Task: estimate the r²SCAN+U result for YNiO<sub>3</sub> (yttrium nickelate) (space group R-3c).
Answer: λ<sub>dip</sub> (reflectance) 450 nm and reflectance R(λ<sub>dip</sub>) 12 %

Q: What does r²SCAN give for Al<sub>7</sub>Mn<sub>5</sub>Y (space group Cm)?
A: The number of 4d electrons per yttrium atom in filled states is 2.3, the occupied Y 4d band centre relative to E<sub>F</sub> is -2.34 eV, the number of 3d electrons per manganese atom in filled states is 5.8, the occupied Mn 3d band centre relative to E<sub>F</sub> is -2.50 eV, the number of 3p electrons per aluminum atom in filled states is 2.4 and the occupied Al 3p band centre relative to E<sub>F</sub> is -3.48 eV.

Q: What does r²SCAN shifted to the HSE06 gap give for C<sub>2</sub>PtRb<sub>2</sub> (space group P-3m1)?
A: The ordinary index n<sub>o</sub> at 589 nm (E ⊥ c) is 2.04 and the n<sub>c</sub>(589 nm) is 5.03.

Q: What does r²SCAN give for Y2NiAu3Ga4 (space group P-4m2)?
A: The volume per atom is 18.7 Å³/atom.

Q: What does r²SCAN give for Ti7Zn3 (space group C2/m)?
A: The elastic constant C<sub>11</sub> is 189 GPa, the elastic constant C<sub>12</sub> is 80.1 GPa, the elastic constant C<sub>13</sub> is 38.6 GPa, the elastic constant C<sub>22</sub> is 158 GPa, the elastic constant C<sub>23</sub> is 77.4 GPa and the elastic constant C<sub>33</sub> is 196 GPa.

Q: What does r²SCAN give for AcO<sub>6</sub>RhSn (space group P-31c)?
A: The Rh local moment is 0.92 μB and the O local moment is 0.13 μB.

Q: What does r²SCAN give for Cs<sub>6</sub>O<sub>6</sub>Po (space group R-3)?
A: The electric field gradient (EFG) V<sub>zz</sub> at cesium nuclei is -20.3 ×10²¹ V/m², the electric field gradient asymmetry η at the cesium nucleus is 0.53, the Cs quadrupolar coupling constant C<sub>Q</sub> (absolute value) is 1.68 MHz, the maximum cesium nuclear quadrupole resonance (NQR) frequency is 0.350 MHz, the electric field gradient (EFG) V<sub>zz</sub> at polonium nuclei is 0.40 ×10²¹ V/m² and the electric field gradient asymmetry η at the polonium nucleus is 0.00.

Q: What does r²SCAN give for Ir<sub>6</sub>VW<sub>5</sub> (space group Immm)?
A: The real relative permittivity (n² − k²) at 633 nm is 6.4 and the optical dielectric constant (imaginary part, 633 nm) is 28.

Q: What does r²SCAN give for N<sub>5</sub>O<sub>3</sub>Sc<sub>8</sub> (space group R-3m)?
A: The 400–700 nm absorption cross section per volume of a sphere in water in the small-particle limit is 29 μm²/μm³ and the 700–1350 nm absorption cross section per volume of a sphere in water in the small-particle limit is 19 μm²/μm³.

Task: estimate the r²SCAN result for Mo2RhPd (space group P4/mmm).
Answer: ⟨q<sub>Bader</sub>⟩(Mo) 0.63 e, ⟨q<sub>Bader</sub>⟩(Rh) -0.65 e and ⟨q<sub>Bader</sub>⟩(Pd) -0.62 e

Task: estimate the r²SCAN result for NiTiZn (space group P-62m).
Answer: mean imaginary dielectric constant ε₂ due to interband transitions at wavelengths of 800 to 2500 nm 37

Q: What does r²SCAN give for Al<sub>4</sub>FeIr<sub>3</sub> (space group P4/mmm)?
A: The elastic constant C<sub>11</sub> is 432 GPa, the elastic constant C<sub>12</sub> is 138 GPa, the elastic constant C<sub>13</sub> is 147 GPa, the elastic constant C<sub>33</sub> is 428 GPa, the elastic constant C<sub>44</sub> is 148 GPa and the elastic constant C<sub>66</sub> is 149 GPa.

Task: estimate the r²SCAN result for MgRuIrSb (space group F-43m).
Answer: K<sub>0</sub> 187 GPa

Task: estimate the r²SCAN+U result for MgCo4P12O36 (space group P1).
Answer: electric field gradient (EFG) V<sub>zz</sub> at magnesium nuclei -1.36 ×10²¹ V/m², electric field gradient asymmetry η at the magnesium nucleus 0.76, Mg quadrupolar coupling constant C<sub>Q</sub> (absolute value) 6.55 MHz and maximum magnesium nuclear quadrupole resonance (NQR) frequency 1.80 MHz

Q: What does r²SCAN give for BInIr<sub>2</sub>Rh (space group P4/mmm)?
A: The number of 5p electrons per indium atom in filled states is 2.0, the occupied In 5p band centre relative to E<sub>F</sub> is -4.20 eV, the number of 2p electrons per boron atom in filled states is 2.5 and the occupied B 2p band centre relative to E<sub>F</sub> is -5.60 eV.

Q: What does r²SCAN give for Cu<sub>3</sub>GaY<sub>2</sub> (space group Fmmm)?
A: The real relative permittivity (n² − k²) at 633 nm is -12 and the optical dielectric constant (imaginary part, 633 nm) is 9.1.

Task: estimate the r²SCAN result for NpP<sub>4</sub>S<sub>12</sub> (space group I4<sub>1</sub>/a).
Answer: N<sub>V</sub> (300 K) 3e+20 cm⁻³, splitting between the top valence band and the next same-spin band 0.00 eV and depth of the opposite-spin valence-band top below the VBM 0.07 eV

Q: What does r²SCAN shifted to the HSE06 gap give for ordered Mg<sub>1.5</sub>Zn<sub>1.5</sub>As<sub>2</sub> (space group Cm)?
A: The calculated E<sub>onset</sub> − E<sub>g</sub> is 0.32 eV, the energy at which direct absorption first reaches 10 per micrometre is 2.11 eV, the coefficient of direct absorption for 589 nm light is 9.7 per μm and the ideal solar cell efficiency for a 0.5 μm thick absorber with direct absorption only is 24.4 %.

Task: estimate the r²SCAN result for Na<sub>8</sub>O<sub>14</sub>Ti<sub>5</sub> (space group P-1).
Answer: hole effective mass m<sub>h</sub>* at 4° to the [111] axis 36 m_0

Q: What does r²SCAN give for In<sub>3</sub>MoNi<sub>12</sub> (space group P4/mmm)?
A: The volume per atom is 12.3 Å³/atom.

Q: What does r²SCAN+rVV10 give for LiNpSe<sub>4</sub>Zr (space group Imma)?
A: The Np local moment is 3.63 μB and the Zr local moment is 0.08 μB.

Task: estimate the r²SCAN + spin-orbit coupling result for Bi<sub>14</sub>Br<sub>16</sub>Pd (space group P-1).
Answer: valence-band spin-splitting energy 0.00 meV, α (VB spin splitting) 0.00 eV Å, spin splitting Δ<sub>CB</sub> 0.00 meV and k-linear conduction-band spin-splitting coefficient 0.00 eV Å

Task: estimate the r²SCAN+rVV10 result for La<sub>3</sub>NPtTe (space group P2<sub>1</sub>/m).
Answer: number of 5d electrons per lanthanum atom in filled states 1.8, occupied La 5d band centre relative to E<sub>F</sub> -2.83 eV, number of 4f electrons per lanthanum atom in filled states 0.2, occupied La 4f band centre relative to E<sub>F</sub> -2.58 eV, number of 5d electrons per platinum atom in filled states 8.9 and occupied Pt 5d band centre relative to E<sub>F</sub> -3.67 eV

Task: estimate the r²SCAN+rVV10 result for C<sub>28</sub>H<sub>28</sub>MnN<sub>6</sub>O<sub>12</sub> (space group P-1).
Answer: minimum H–O interatomic distance 0.98 Å, minimum N–H interatomic distance 1.05 Å, minimum H–C interatomic distance 1.08 Å, minimum C–O interatomic distance 1.24 Å, minimum N–C interatomic distance 1.33 Å and distance between nearest carbon atoms 1.39 Å

Task: estimate the HSE result for FP<sub>3</sub>Sr<sub>6</sub> (space group Cmc2<sub>1</sub>).
Answer: calculated band gap 0.00 eV

Task: estimate the r²SCAN result for CaRh<sub>2</sub>Zr (space group P4/mmm).
Answer: density of states at the Fermi level 0.38 per eV per atom

Task: estimate the r²SCAN result for Ag<sub>8</sub>Ga<sub>2</sub>Mg (space group C2/m).
Answer: E<sub>form</sub> -0.04 eV atom⁻¹

Q: What does r²SCAN give for Ge<sub>2</sub>Rh<sub>3</sub>Sc (space group P6<sub>3</sub>/mmc)?
A: The ε″ (interband, 3 eV) is 17 and the ε″ (interband, 5 eV) is 7.9.

Q: What does r²SCAN+rVV10 give for CuK<sub>2</sub>Te<sub>2</sub> (space group C2/m)?
A: The hyperbolic spectral bandwidth Δ(ħω) is 0.84 eV and the mean imaginary dielectric constant ε₂ due to interband transitions at wavelengths of 800 to 2500 nm is 8.5.

Q: What does HSE give for ScCrO4 (space group C2221)?
A: The largest unsigned sphere-projected magnetic moment among chromium sites is 0.78 μB.

Task: estimate the r²SCAN+rVV10 result for AgB<sub>2</sub>Cl<sub>8</sub>Rb (space group R-3).
Answer: band center ε_3p − E<sub>VBM</sub> of occupied Cl states -2.53 eV

Q: What does r²SCAN give for Ag<sub>8</sub>Sr<sub>3</sub> (space group Immm)?
A: The Sr 4d contribution to N(E<sub>F</sub>) in states per eV per Sr atom is 0.49 and the Ag 4d contribution to N(E<sub>F</sub>) in states per eV per Ag atom is 0.030.